Compound, Space group, Method, Elastic stiffness constant C11 [GPa], Elastic stiffness constant C12 [GPa], Elastic stiffness constant C13 [GPa], Elastic stiffness constant C33 [GPa], Elastic stiffness constant C44 [GPa], Elastic stiffness constant C14 [GPa]
Fe-langasite Sr3Fe3SbSi2O14, -, r²SCAN+U and HSE06, 134, 81.0, 76.7, 196, 42.0, -8.6
LaMo3(BO3)4, R32, r²SCAN+U and HSE06, 301, 157, 128, 167, 48.7, 42.2